## Ni-site vacancy in a-Ni50Ta50, average over sites
PBEsol on r2SCAN geometries results
remark: not checked against measurements; a learned potential made the glass; only 2 sites gave a value; sites were chosen for an easy hop of the host's atom
barrier for a neighbouring Ni atom to hop in: 1.50 eV